DFT results

indium orthotantalate (P-4m2, no. 115), under 2 GPa pressure
functional: DFT (PBEsol)
cell parameter a: 3.496 Å
c-axis lattice parameter: 5.386 Å
theoretical density: 9.073 g/cc
⟨dNN⟩: 2.018 Å
⟨d⟩ from the Ta site to its 4 NNs: 1.956 Å

TiSTe (P3m1, no. 156)
functional: rVV10
volume: 23.9 Å3/atom